Ge₉Si₂C₅ (Pm, No. 6), at 4 GPa
functional: optB88-vdW
cell volume per atom: 16.5 Å³/atom

NiCoSi (F-43m, No. 216)
functional: DFT (LDA)
cell volume per atom: 12.0 Å³/atom

Pd₄PtFeMn₂ (Pmm2, No. 25)
functional: DFT-PBEsol
remark: not the ground state
cell volume per atom: 14.1 Å³/atom

Sn₃Cd₃Zn₂O₈ (C2, No. 5)
functional: DFT-r2SCAN
cell volume per atom: 15.0 Å³/atom